DFT results

According to r2SCAN+U+rVV10, HgMoCl6 [P-1] has a hole mass (at 3° from [110]) of 3.5 m_e, a hole mass (at 2° from [1−10]) of 9.7 m_e and a hole mass (at 3° from the normal to the ab plane) of 26 m_e.
At the r²SCAN level, LiSrAlF6 [P-31c] shows a shear modulus of 31.9 GPa, a Young's modulus of 82.4 GPa, a Poisson ratio of 0.29, a density of 3.43 g/cm³, a hydrostatic bulk modulus of 65.8 GPa and a universal anisotropy index of 1.8. Measurements on it find a Young's modulus of 109 GPa (trigonal, 300 K) and a density of 3.45 g/cm³ (trigonal, 300 K).
At the r²SCAN level, YHfAu4 [P4/mmm] shows a unscreened plasma energy of free electrons of 3.86 eV, a least unscreened plasma energy over polarisations of 2.36 eV, a lowest plasmon of 11.16 eV, a sunlight absorbed by an opaque piece of 50 %, a daylight through a 10 nm film of 23 % and a width of hyperbolic range of 0.00 eV.
At the r²SCAN level, Ba2Rh2Sn [C2/c] shows a states at Fermi level with spin-orbit coupling of 0.59 per eV per atom.